Simulation summary

* InCl(AsH$_3$) → In(AsH$_3$) + Cl (gas phase): ωB97M-V//ωB97X-D3(BJ) (remark: not checked against measurements) bond cleavage energy at 0 K 4.56 eV